MnSn₅Cl₁₂ (C2/m)
functional: r2SCAN+U+rVV10
Mn-projected spin moment magnitude from a calculation with spin-orbit coupling: 4.52 μ_B
net μ_spin (SOC): 5.00 μB per formula unit

CuPd₂PtO₆ (Cmmm)
functional: r2SCAN+U
Cu-projected spin moment magnitude from a calculation with spin-orbit coupling: 0.64 μ_B
net μ_spin (SOC): 0.87 μB per formula unit